vapor-phase oxidative addition (OA) step CoCl2 + N2H4 → Co(NH2)2Cl2
functional: ωB97X-D3(BJ)
remark: a ground state's spin is unsure
Hirshfeld charge on the Co in the product: 0.32 e